Formula & System & Theory & Remark & Mean energy of the third-lowest majority-spin Ta d level in the conduction band (above the valence band edge) [eV] & Bottom of the third-lowest majority-spin Ta d level in the conduction band (above the valence band edge) [eV] & Top of the third-lowest majority-spin Ta d level in the conduction band (above the valence band edge) [eV] & Filling of the third-lowest majority-spin Ta d level in the conduction band [%] & Share on Ta of the third-lowest majority-spin Ta d level in the conduction band [%] \\
\hline
β-Ga2O3 (C2/m) with Ta on 8.33% of the Ga sites (3.2×10²¹ cm⁻³) & periodic array of neutral dopants, site beside 6 O, at the undoped r2SCAN lattice, no spin-orbit coupling & LAK on r2SCAN geometries & not checked against measurements; dopant states pin the Fermi level, so the carrier count is an estimate & 5.47 & 5.42 & 5.62 & 0.0 & 73 \\